First-principles data

Within HSE06 on r2SCAN geometries, an O atom (bonded to 2 In and 1 Ga; 2.59 Å from the defect) at an O vacancy (charge +2; the missing O was bonded to 1 In and 2 Ga; nearest metals In at 2.1 Å, Ga at 2.6 Å, Ga at 2.6 Å, In at 3.3 Å and Zn at 3.4 Å) in low-density amorphous InGaZnO4 (5.53 g/cm³) (remark: such values missed their lab check; a learned potential made the glass) is found to have a quadrupole coupling C_Q of ¹⁷O of -3.38 MHz.